Compound & Case & Functional & Remark & Result \\
\hline
polar orthorhombic (Pca21) Hf0.5Zr0.5O2 with Al on 6.25% of the cation sites and compensating vacancies on 1.56% of the O sites & (001) film at -1% biaxial strain, one quasi-random Hf15Zr15Al2O63 cell, single domain, axis 1 the long one and 3 along the polarization as counted from fluorite & PBEsol & not checked against measurements & elastic constant C11 361 GPa; elastic constant C22 387 GPa; elastic constant C33 399 GPa; elastic constant C23 140 GPa; elastic constant C13 112 GPa; elastic constant C12 157 GPa \\
polar orthorhombic (Pca21) Hf$_{0.5}$Zr$_{0.5}$O$_2$ with Ga on 6.25% of the cation sites and F on 3.12% of the anion sites & stress-free, one quasi-random Hf15Zr15Ga2O62F2 cell, single domain, axis 1 the long one and 3 along the polarization as counted from fluorite & LDA & not checked against measurements & elastic constant C11 372 GPa; elastic constant C22 390 GPa; elastic constant C33 391 GPa; elastic constant C23 134 GPa; elastic constant C13 118 GPa; elastic constant C12 146 GPa \\
polar orthorhombic (Pca21) ZrO2 with Mg on 6.25% of the cation sites and compensating vacancies on 3.12% of the O sites & stress-free, one quasi-random Zr30Mg2O62 cell, single domain, axis 1 the long one and 3 along the polarization as counted from fluorite & HSE06 & not checked against measurements & elastic constant C11 310 GPa; elastic constant C22 383 GPa; elastic constant C33 389 GPa; elastic constant C23 128 GPa; elastic constant C13 88 GPa; elastic constant C12 122 GPa \\
Nd-substituted wurtzite GaN (25% cation-site substitution) & stress-free, one quasi-random Ga36Nd12N48 cell, single domain & PBEsol & not checked against measurements & elastic constant C11 226 GPa; elastic constant C12 113 GPa; elastic constant C13 105 GPa; elastic constant C33 240 GPa; elastic constant C44 56 GPa \\